When an F atom (bonded to W, and to Al of the surface; one of 3 alike) of intact adsorbed WF6 on a-Al₂O₃ (7.2 F/nm²) (coverage 0.90 per nm²) is calculated with r²SCAN ΔSCF on r²SCAN+rVV10 geometries (remark: its lab check passed, but had no case like this; one small patch, and a learned potential made the glass; the surface is metastable, as it has a lower form; a bond of the surface opens), the core-level F 1s binding energy (from the vacuum level of the adsorbate-free surface, calibrated to one measured line) is 692.66 eV.
We ran r²SCAN ΔSCF on r²SCAN+rVV10 geometries on an F atom (no bond to the surface; accepting 4 H bonds from N) of reacted XeF2 (split into Xe (with no bond to the surface), F (with no bond to the surface) and F (on Si)) on β-Si3N4(0001) with 6.0 NH2 and 6.0 NH per nm² (coverage 0.67 per nm²) (remark: its lab check passed, but had no case like this; other products may be lower) and found that its core-level F 1s binding energy (from the vacuum level of the adsorbate-free surface, calibrated to one measured line) is 685.37 eV.
We ran HSE06 ΔSCF on r²SCAN+rVV10 geometries on an F atom (bonded to P; one of 3 alike) of gaseous phosphorus trifluoride (PF3) (isolated molecule) and found that its core-level F 1s binding energy (from the vacuum level, calibrated to one measured line) is 694.04 eV and its core-level F 1s binding-energy shift (relative to F bonded to H in gaseous HF) is -0.27 eV.
We ran PBEsol ΔSCF on r²SCAN+rVV10 geometries on an F atom (bonded to W of the surface; one of 2 alike) of reacted SF6 (split into FS (on W) and 5 × F (on W)) on clean W(110) surface (coverage 0.88 per nm²) (remark: its lab check passed, but had no case like this; other products may be lower) and found that its core-level F 1s binding energy (from the Fermi level, calibrated to one measured line) is 683.65 eV.